Task: estimate the optB88-vdW//r2SCAN+rVV10 result for the reaction O-[C3H9Si]* + MoF6 → O-MoF5* + [C3H9Si]F at a full inhibitor layer of (dimethylamino)trimethylsilane (bound by SiMe3(NMe2) + H* → SiC3H9* + C2H7N; 2.8 per nm²), less one molecule per cell, on a-SiO2 (4.1 OH/nm²) (1.45 nm² supercell) (remark: not checked against measurements; one patch of a glass that a learned potential made; the slab has a lower form).
Answer: ΔE_rxn (separated reactants → adsorbed products) -0.54 eV

Q: What does DFT (r2SCAN) give for an added fluorine atom in amorphous MoN (one simulation box, in the deepest energy well, surrounded by Mo at 2.08, 2.22 and 2.40 Å) (remark: a most stable site has a host atom moved to another place, and a lower one may have been missed; a learned potential made the glass)?
A: The vibrational frequency ν_min of F (lowest of 3 modes, fixed host) is 218 cm^-1, the vibrational wavenumber of F in the frozen host (intermediate of three modes) is 297 cm^-1 and the fluorine vibrational wavenumber in the fixed host (highest of three modes) is 401 cm^-1.

Q: What does r2SCAN with HSE06 band edges give for a K interstitial (K_i) in baddeleyite-type HfO2 (Δμ_i = 0 for all elements, relative to the elemental phases) (remark: a lower state may be missing; not checked against measurements)?
A: The energy of defect formation with the Fermi level at the gap centre is 4.40 eV and the favored charge state for the Fermi level at the gap center is 1 e.

Q: What does DFT (r2SCAN) give for amorphous Mo2C with one Mo atom replaced by Ru (average over sites) (remark: a learned potential made the glass)?
A: The Ru Bader charge is -0.30 e, the atoms-in-molecules (AIM) volume of Ru is 15.5 Å^3, the magnetic moment of Ru is 0.0 μ_B and the d_min(Ru–X), X = any neighbouring atom is 2.16 Å.

Task: estimate the r2SCAN+rVV10 result for the etch step (*Si)(*SiH)SiCl2 + HCl(g) → (*SiH)SiCl3 + *SiH (HCl breaking the Si-Si back bond; once the site has reacted with 1 HCl) on hydrogen-terminated silicon (110) with one Si-H bond per top-layer atom (1.25 nm² surface cell).
Answer: transition-state shift in the cell's outward dipole moment, referenced to the surface before the step 0.22 e Å, Hirshfeld charge at the saddle point on the Cl atom taking part in the reaction -0.04 e, Hirshfeld charge at the saddle point on the H atom taking part in the reaction 0.05 e and Δμ_z per cell (surface with adsorbed products − initial surface, z pointing out of the surface) -0.07 e Å

Task: estimate the DFT (r2SCAN) result for O vacancy near the amorphous ZrO2/amorphous SiO2 interface (2.0 Å into the amorphous ZrO2 from interface 1, total charge +1, reaction: H in the O vacancy → the vacancy + H on a nearby anion) (remark: one path at one site in one model; the products have a lower arrangement; only H's modes are counted; not checked against measurements).
Answer: change in forward barrier height due to zero-point energy, for hydrogen -0.061 eV, ZPE correction to the forward barrier (D) -0.043 eV, ΔZPE‡_rev (H) -0.185 eV, change in reverse barrier height due to zero-point energy, D case -0.131 eV, ΔZPE of reaction for H 0.124 eV and ZPE(final state) − ZPE(initial state), D isotope 0.088 eV

Task: estimate the DFT (PBEsol) result for the 4-formula-unit perovskite SrTiO3 cell containing 1 La and 1 Li in place of Sr atoms (lowest-energy config. found, stress = 0, SG Cm, pseudocubic a ≤ b ≤ c) (remark: not checked against measurements; the cell is polar, so this may be a frozen ferroelectric's response; omits the quantum motion that keeps real SrTiO3 non-polar; includes local shifts around the defects).
Answer: polarization estimated from nominal ionic charges 33.4 μC/cm²

Q: What does rev-vdW-DF2//r2SCAN+rVV10 give for the reaction SnCl* + 3 F* → Sn vacancy + SnF3Cl(g) at a top Sn atom (originally bonded to 6 F) on SnF4 surface with (001) orientation (1.65 nm² surface cell) (remark: not checked against measurements)?
A: The E_des of the etch product is 3.19 eV.

Task: estimate the PBEsol + Boltzmann transport with a constant mean free path result for In3MgSr (I-4m2) (cell and coordinates from the r²SCAN meta-GGA) (remark: the same calculation in r2SCAN missed its lab check; so anisotropic that a polycrystal's value can lie far from the mean).
Answer: ordinary low-field Hall coefficient R_H for B ∥ a at 295 K (negative for electrons) 1.03 ×10⁻¹⁰ m³/C, ordinary Hall resistivity per unit field ρ_H/B at 295 K for weak B along c (negative for electron-like conduction) -2.12 ×10⁻¹⁰ m³/C and ordinary R_H at 295 K (low-field limit, directional average, negative if electron-like) -0.020 ×10⁻¹⁰ m³/C

Task: estimate the rev-vdW-DF2 result for P-for-Sn substitution in a freestanding 1T-phase SnS2 monolayer (remark: such values missed their lab check).
Answer: (0/1−) CTL above the VBM 1.29 eV, (0/1−) CTL below the CBM 0.20 eV and (0/-1) charge transition level relative to the vacuum level -5.66 eV

Task: estimate the optB88-vdW//r2SCAN+rVV10 result for the reaction pyridine → C5H4N* + H* (by C-H scission) on bare C54-TiSi2(001) slab (1.57 nm² supercell) (remark: not checked against measurements; other bonds change too; the slab has a lower form).
Answer: ΔE_rxn (separated reactants → adsorbed products) -1.56 eV

Task: estimate the PBE0-D3(BJ)//ωB97X-D3(BJ) result for the product complex of the gas-phase ligand exchange InF3 + AlI3 → InF2I + AlFI2 (singlet) (remark: not checked against measurements).
Answer: enthalpy relative to the separated reactants at 298 K -342.5 kJ/mol